{"formula": "(101)-oriented α-cristobalite SiO₂ with a single-silanol surface concentration of 4.9 × 10¹⁴ cm⁻²", "case": "C atom (in C9H23Al2O2; bonded to 3 H and C; one of 4 alike) of the adsorbed product of the step O-SiMe3* + [AlMe2(OiPr)]2 → O-Al2Me3(OiPr)2* + SiMe4 (earlier: SiMe3(NMe2) binds at O-H and loses NMe2 as HNMe2), surface coverage 0.61 nm⁻²", "xc": "HSE06 ΔSCF on r2SCAN+rVV10 geometries", "remark": "not checked against measurements; the product may have lower forms", "core-level C 1s binding-energy shift (relative to C bonded to 3 H and C in gaseous [AlMe2(OiPr)]2) [eV]": -0.30}